First-principles data

Sb3AsO4F4 (space group P1) by r²SCAN50 (remark: doubtful: it includes the strain energy of another functional's geometry) → enthalpy of mixing ΔH_mix from the P21 end members AsOF and SbOF -11.81 meV atom⁻¹